Computed values

## Ag3 Ga2 Sr1 (space group P6/mmm), tin substituting for gallium, 1 in every 12 substituted
MACE-MPA-0 (machine-learned potential) results
substitution energy E_sub: 0.22 eV

## Al8 Ga2 V1 (space group P-1)
DFT-r2SCAN results
theoretical energy band gap: 0.00 eV